{"formula": "LiBaCoF6", "sg": "P21/c", "xc": "HSE06", "computed lowest direct bandgap [eV]": 4.39}
{"formula": "Np2LiNa3S6", "sg": "C2/m", "xc": "HSE06", "computed lowest direct bandgap [eV]": 2.57}
{"formula": "C18H10N2O", "sg": "P-1", "xc": "HSE06", "computed lowest direct bandgap [eV]": 2.55, "computed E_g (with SOC) [eV]": 2.55}
{"formula": "Ti2MgO4", "sg": "P21", "xc": "r2SCAN+U", "computed lowest direct bandgap [eV]": 1.35}
{"formula": "ZnPt(NH3)4(C2O4)2·4H2O", "sg": "Immm", "xc": "HSE06", "computed lowest direct bandgap [eV]": 4.75, "computed E_g (with SOC) [eV]": 4.40, "computed direct band gap with SOC [eV]": 4.45}
{"formula": "GdKCs2At6", "sg": "Fm-3m", "xc": "HSE06", "computed lowest direct bandgap [eV]": 3.63, "computed E_g (with SOC) [eV]": 2.97}
{"formula": "orthorhombic Cu4O9As2", "xc": "HSE06", "computed lowest direct bandgap [eV]": 3.49}
{"formula": "CuSmPCl", "sg": "R-3m", "xc": "HSE06", "remark": "4f levels left out", "computed lowest direct bandgap [eV]": 1.84}
{"formula": "HfS2", "sg": "R-3m", "measured": "HfS2 (hexagonal): band gap = 2.0 eV (indirect)", "xc": "HSE06", "computed lowest direct bandgap [eV]": 2.96, "computed E_g (with SOC) [eV]": 1.74, "computed direct band gap with SOC [eV]": 2.86}
{"formula": "VZnSiO5", "sg": "P-1", "xc": "HSE06", "computed lowest direct bandgap [eV]": 2.87}
{"formula": "AuPt2PdO6", "sg": "Cmmm", "xc": "HSE06", "computed lowest direct bandgap [eV]": 1.06}
{"formula": "PuLiCsBr5", "sg": "C2/c", "xc": "HSE06", "computed lowest direct bandgap [eV]": 3.34}
{"formula": "WTl2RbCl8", "sg": "P2/m", "xc": "HSE06", "computed lowest direct bandgap [eV]": 1.32}
{"formula": "Mg4P2O", "sg": "I4/mmm", "xc": "HSE06", "computed lowest direct bandgap [eV]": 2.60, "computed E_g (with SOC) [eV]": 2.24}
{"formula": "SnRhTcTi", "sg": "F-43m", "xc": "HSE06", "computed lowest direct bandgap [eV]": 0.51, "computed E_g (with SOC) [eV]": 0.43, "computed direct band gap with SOC [eV]": 0.51}
{"formula": "K3InF7", "sg": "Cm", "xc": "HSE06", "computed lowest direct bandgap [eV]": 3.44}